First-principles data

HSE06 ΔSCF on r²SCAN geometries gives an O atom (of a hydroxyl; neighbours Zn at 1.99 Å (which has 4 O), Zn at 2.14 Å (5 O), In at 2.26 Å (5 O); H at 0.989 Å; 0.99 Å from the defect) at interstitial H (charge -1; as a hydroxyl; nearest metals Zn at 2.5 Å, Zn at 2.6 Å, Zn at 2.6 Å, Zn at 2.6 Å and In at 2.7 Å) in a-In–Ga–Zn–O with cation ratio In:Ga:Zn = 1:1:2 (remark: a learned potential made the glass; it may ionize in a larger cell; metals trap two of the electrons, and in HSE06 such forms are almost never as stable as charge +1; includes a lasting rearrangement of the glass; without the cell's charged background, about 0.2 eV higher per unit of positive charge) an O 1s core-level shift (CLS) from the mean O binding energy in the pristine film of 0.53 eV.